r2SCAN+rVV10 run on P6/mmm TaB₂(101̄2)/Ccce AuSn₄(001) finished: W_sep = 2.49 J m⁻², shortest interatomic distance across the interface = 2.55 angstrom, work function difference (film minus the substrate) = 0.00 eV
r2SCAN+rVV10 run on P3̄1m SrSb₂O₆(101̄1)/F4̄3m BN(110) finished: W_sep = 1.64 J m⁻², shortest interatomic distance across the interface = 1.51 angstrom, dipole potential step across the interface = -1.48 eV
r2SCAN meta-GGA run on YCu2 on Si(001) finished: interface energy E_int = -0.59 J m⁻²
r2SCAN meta-GGA run on Nb₃Rh on top of CdZnTe₂(001) finished: interface energy E_int = 0.88 J m⁻²
r2SCAN+rVV10 run on Pnma TiSi(001) on Pmn21 Cu2CdGeS4(010) (remark: this method failed a lab check: work of separation) finished: W_sep = 1.15 J m⁻²
r2SCAN with HSE06 band edges run on AuGa₂ on top of Cd₂SeTe(001) (remark: this method failed a lab check: a barrier's change between two contacts on one III–V crystal; this method failed a lab check: a barrier's change between two nitrides or other such compounds on Si or Ge) finished: n-type Schottky barrier = 0.07 eV, p-type Schottky barrier = 1.02 eV
r2SCAN with HSE06 band edges run on ZrO₂ covered by crystalline W₃Cr, interfacial oxygen 4.5 nm⁻² (remark: a learned potential made the glass; doubtful) finished: p-type Schottky barrier = 3.68 eV
r2SCAN+rVV10 with HSE06 band edges run on C2/m As₂Te₃(100) contacted by Fd3̄m NdMg₂(111) (remark: this method failed a lab check: a barrier's change between two metals on one substrate; 4f levels left out) finished: n-type Schottky barrier = 0.09 eV, p-type Schottky barrier = 0.58 eV
r2SCAN+rVV10 with HSE06 band edges run on P3̄m1 CaZn₂As₂(101̄1) contacted by Pa3̄ CuS₂(100) (remark: this method failed a lab check: a barrier's change between two metals on one substrate) finished: n-type Schottky barrier = 1.45 eV, p-type Schottky barrier = -0.24 eV
r2SCAN+rVV10 run on Fd3̄m ZrW₂(111)/Fddd Ag₂SeO₄(001) (remark: this method failed a lab check: work of separation) finished: W_sep = 6.39 J m⁻²
r2SCAN+rVV10 run on P6₃/mcm Hf₅Si₃(101̄0)/Cmcm Gd₃NbO₇(100) finished: shortest interatomic distance across the interface = 2.13 angstrom, dipole potential step across the interface = 2.70 eV
r2SCAN with HSE06 band edges run on PdSb on top of 3C-SiC(100) (remark: this method failed its lab check) finished: n-type Schottky barrier = 0.58 eV, p-type Schottky barrier = 1.64 eV
r2SCAN+rVV10 with HSE06 band edges run on Fm3̄m PbS(100) on P6₃/mmc BN(0001) finished: band offset VBM(film) − VBM(substrate) = 2.37 eV
r2SCAN with HSE06 band edges run on CoSi₂ on top of Si(110), with interfacial La (remark: this method failed its lab check) finished: n-type Schottky barrier = 0.36 eV, p-type Schottky barrier = 0.75 eV
HSE06 hybrid DFT run on Al_Ge substitutional impurity at the NiGe(001)∥Ge(001) interface, 1.03×10¹⁴ atoms/cm² (remark: the contact is strongly strained; this method puts another site lower; an idealized interface; the same calculation in r2SCAN failed its lab check) finished: energy with respect to the main interfacial site when replacing Ge in the germanium interior = 0.93 eV, E(Ge site, 3rd atomic layer of Ge) − E(main interface site) = 0.49 eV, relative energy (substituting for Ge in atomic layer 3 of NiGe, vs. main interface site) = 0.00 eV, relative energy (Ge-site substitution in the 6th NiGe atomic layer vs. main interfacial site) = -0.06 eV, E(Ge site, bulk NiGe) − E(main interface site) = 0.03 eV
r2SCAN meta-GGA run on Na interstitial at the interface between Si₀.₅Ge₀.₅ and the Si(111) substrate, 1.95×10¹⁴ atoms/cm² (remark: the alloy is an ordered stand-in) finished: energy of an interstitial in bulk Si relative to the main interface site = 0.24 eV, energy at an interstitial site in the interface with respect to the main interfacial site = 0.00 eV, energy change on moving from the main interface site to an interstitial site in the interior of Si₀.₅Ge₀.₅ = 0.02 eV
r2SCAN+rVV10 run on P3̄m1 ZrTe₂(0001)/P3₁21 Te(101̄0) finished: shortest interatomic distance across the interface = 3.52 angstrom, dipole potential step across the interface = 0.17 eV
r2SCAN+rVV10 with HSE06 band edges run on Pm3̄m SrTiO₃(100) on P4/nmm SmSF(001) (remark: 4f levels left out) finished: band offset VBM(film) − VBM(substrate) = 0.43 eV, band offset CBM(film) − CBM(substrate) = 1.73 eV
r2SCAN+rVV10 run on I4/mmm TaNi₂(001)/R3̄m LaCuO₂(011̄2) finished: shortest interatomic distance across the interface = 1.85 angstrom, dipole potential step across the interface = 1.83 eV
r2SCAN+rVV10 run on P2/c InNbO₄(010)/Fm3̄m HfO₂(110) finished: W_sep = 1.81 J m⁻², shortest interatomic distance across the interface = 2.04 angstrom, dipole potential step across the interface = 0.55 eV
r2SCAN with HSE06 band edges run on Ta₂Si on top of GaSb(110) (remark: this method failed its lab check) finished: n-type Schottky barrier = 0.31 eV, p-type Schottky barrier = 0.23 eV
r2SCAN+rVV10 run on Pnma Ba₃GeO(010)/P4̄3m Cu₃NbS₄(100) finished: shortest interatomic distance across the interface = 1.83 angstrom
r2SCAN+rVV10 with HSE06 band edges run on R3̄ ZnTiO₃(0001) on I4/mmm OsAl₂(101) finished: band offset VBM(film) − VBM(substrate) = -3.94 eV, band offset CBM(film) − CBM(substrate) = -0.21 eV
HSE06 + spin-orbit coupling run on Ge–AlAs₀.₇₅P₀.₂₅ heterointerface on a (110) Ge substrate finished: band offset VBM(first layer) − VBM(second layer) = 1.342 eV, calculated band gap E_g of the first layer = 0.716 eV, calculated band gap E_g of the second layer = 1.983 eV